ZrB2 (P6/mmm), V solute, Δμ_i ≤ 0 and vacancy E_f ≥ 0 as the only bounds on the rich limits, no limits from other compounds
functional: DFT-r2SCAN
remark: not checked against measurements; may not be converged with the cell's size; this route is in doubt
equilibrium E_a for interstitial diffusion from the ground-state site, Zr-rich: 9.18 eV
equilibrium E_a for interstitial diffusion from the ground-state site, B-rich: 12.38 eV

TaSi2 (P6222), dissolved Be, rich limits set by the pure elements or spontaneous vacancies, ignoring other compounds
functional: DFT-r2SCAN
remark: not checked against measurements
equilibrium E_a for interstitial diffusion from the ground-state site, Ta-rich: 3.80 eV
equilibrium E_a for interstitial diffusion from the ground-state site, Si-rich: 3.11 eV

NbSi2 (P6222), Cu solute, Δμ_i ≤ 0 and vacancy E_f ≥ 0 as the only bounds on the rich limits, no limits from other compounds
functional: PBEsol on r²SCAN geometries
remark: not checked against measurements
equilibrium E_a for interstitial diffusion from the ground-state site, Nb-rich: 3.37 eV
equilibrium E_a for interstitial diffusion from the ground-state site, Si-rich: 2.39 eV

WSi2 (I4/mmm), Ga solute, Δμ_i ≤ 0 and vacancy E_f ≥ 0 as the only bounds on the rich limits, no limits from other compounds
functional: RPBE on r²SCAN geometries
remark: not checked against measurements; may not be converged with the cell's size; a lower, disordered structure isn't counted; this route is in doubt
equilibrium E_a for interstitial diffusion from the ground-state site, W-rich: 6.71 eV
equilibrium E_a for interstitial diffusion from the ground-state site, Si-rich: 6.25 eV

WC (P-6m2), Re solute, Δμ_i ≤ 0 and vacancy E_f ≥ 0 as the only bounds on the rich limits, no limits from other compounds
functional: PBEsol on r²SCAN geometries
remark: not checked against measurements
equilibrium E_a for interstitial diffusion from the ground-state site, W-rich: 13.03 eV
equilibrium E_a for interstitial diffusion from the ground-state site, C-rich: 13.53 eV

VN (P-6m2), Cd solute, Δμ_i ≤ 0 and vacancy E_f ≥ 0 as the only bounds on the rich limits, no limits from other compounds
functional: PBEsol on r²SCAN geometries
remark: not checked against measurements; a structure wasn't relaxed in its final electronic state
equilibrium E_a for interstitial diffusion from the ground-state site, V-rich: 10.59 eV
equilibrium E_a for interstitial diffusion from the ground-state site, N-rich: 13.35 eV

Ta4N5 (I4/m), K solute, Δμ_i ≤ 0 and vacancy E_f ≥ 0 as the only bounds on the rich limits, no limits from other compounds
functional: PBEsol on r²SCAN geometries
remark: not checked against measurements
equilibrium E_a for interstitial diffusion from the ground-state site, Ta-rich: 5.63 eV
equilibrium E_a for interstitial diffusion from the ground-state site, N-rich: 6.88 eV

Ta2N (P-31m), dissolved V, rich limits set by the pure elements or spontaneous vacancies, ignoring other compounds
functional: DFT-r2SCAN
remark: not checked against measurements
equilibrium E_a for interstitial diffusion from the ground-state site, Ta-rich: 7.14 eV
equilibrium E_a for interstitial diffusion from the ground-state site, N-rich: 8.68 eV

Mo2C (Pbcn), dissolved Fe, rich limits set by the pure elements or spontaneous vacancies, ignoring other compounds
functional: DFT-r2SCAN
remark: not checked against measurements
equilibrium E_a for interstitial diffusion from the ground-state site, Mo-rich: 3.99 eV
equilibrium E_a for interstitial diffusion from the ground-state site, C-rich: 4.25 eV

Ti5Si3 (P63/mcm), Fe solute, Δμ_i ≤ 0 and vacancy E_f ≥ 0 as the only bounds on the rich limits, no limits from other compounds
functional: DFT-r2SCAN
remark: not checked against measurements
equilibrium E_a for interstitial diffusion from the ground-state site, Ti-rich: 1.35 eV
equilibrium E_a for interstitial diffusion from the ground-state site, Si-rich: 2.14 eV

W2C (P-31m), Sn solute, Δμ_i ≤ 0 and vacancy E_f ≥ 0 as the only bounds on the rich limits, no limits from other compounds
functional: PBEsol on r²SCAN geometries
remark: not checked against measurements; a lower, disordered structure isn't counted; this route is in doubt
equilibrium E_a for interstitial diffusion from the ground-state site, W-rich: 5.62 eV
equilibrium E_a for interstitial diffusion from the ground-state site, C-rich: 5.72 eV

TaN (P-6m2), Pt solute, Δμ_i ≤ 0 and vacancy E_f ≥ 0 as the only bounds on the rich limits, no limits from other compounds
functional: RPBE on r²SCAN geometries
remark: not checked against measurements; this route is in doubt
equilibrium E_a for interstitial diffusion from the ground-state site, Ta-rich: 9.54 eV
equilibrium E_a for interstitial diffusion from the ground-state site, N-rich: 11.43 eV

Ni3Si (Pm-3m), Co solute, Δμ_i ≤ 0 and vacancy E_f ≥ 0 as the only bounds on the rich limits, no limits from other compounds
functional: DFT-r2SCAN
remark: not checked against measurements
equilibrium E_a for interstitial diffusion from the ground-state site, Ni-rich: 3.98 eV
equilibrium E_a for interstitial diffusion from the ground-state site, Si-rich: 4.56 eV

V2N (P-31m), Sn solute, Δμ_i ≤ 0 and vacancy E_f ≥ 0 as the only bounds on the rich limits, no limits from other compounds
functional: RPBE on r²SCAN geometries
remark: not checked against measurements
equilibrium E_a for interstitial diffusion from the ground-state site, V-rich: 5.12 eV
equilibrium E_a for interstitial diffusion from the ground-state site, N-rich: 6.39 eV

Ta2C (P-3m1), In solute, Δμ_i ≤ 0 and vacancy E_f ≥ 0 as the only bounds on the rich limits, no limits from other compounds
functional: DFT-r2SCAN
remark: not checked against measurements
equilibrium E_a for interstitial diffusion from the ground-state site, Ta-rich: 9.09 eV
equilibrium E_a for interstitial diffusion from the ground-state site, C-rich: 10.19 eV

RhSi (Pnma), Os solute, Δμ_i ≤ 0 and vacancy E_f ≥ 0 as the only bounds on the rich limits, no limits from other compounds
functional: RPBE on r²SCAN geometries
remark: not checked against measurements
equilibrium E_a for interstitial diffusion from the ground-state site, Rh-rich: 3.84 eV
equilibrium E_a for interstitial diffusion from the ground-state site, Si-rich: 5.43 eV